According to PBE, hafnium tantalum carbide (HfTa2C3) (space group P-3m1, no. 164) has a volume of 11.4 Å³ per atom. At the vdW-DF-cx level, HfTiSe4 (space group Cmmm) shows a volume of 23.8 Å³ per atom. According to r²SCAN, zinc-blende SiGe (space group F-43m, no. 216) has a volume of 21.5 Å³ per atom. According to PBEsol, BePbSeS (space group Pmm2, no. 25) has a volume of 23.8 Å³ per atom.